DFT results

compound  symmetry  case  method  specific surface energy [J/m²]
CaPd₂NiGa₄  R3̄m  (101̄0) facet, 3.6 Å slab  DFT (PBEsol)  1.32